formula, symmetry, functional, remark, formation energy [eV/atom]
InZn2Cu3Hf3Mg3, No. 44, AM05, doubtful: it includes the strain energy of another functional's geometry, -0.1
BiLi2Na, No. 160, GGA-PBEsol, -, -0.4
MgSF, No. 12, RPA@r2SCAN, -, -2.4
Al2B2AsP3, No. 6, r²SCAN, -, -0.3
AlZn3, No. 139, PET-OMat-S (machine-learned potential), -, 0.0
Al4ScAs5, No. 82, GGA-PBEsol, -, -0.5
Mg2CaP2, No. 164, PBEsol+D3(BJ), doubtful: it includes the strain energy of another functional's geometry, -1.0
IrCu, R-3m, optB88-vdW, -, 0.1
AgLu2C, No. 166, AM05, -, -0.3
SnSiC, Imm2, PET-OMat-S (machine-learned potential), -, 0.6
Ir2MoTa, No. 119, optB88-vdW, doubtful: it includes the strain energy of another functional's geometry, -0.4
MoGe2C3, P3m1, OFR2, -, 0.5
Zn2Ag2CaSrSi4, No. 21, mBEEF, -, -0.3
SnCdPb2Se4, No. 10, mBEEF, -, -0.5
Al6MgCa2C6, No. 162, WC, doubtful: it includes the strain energy of another functional's geometry, -0.2
Pt2FeCo, No. 119, AM05, not the ground state, 0.0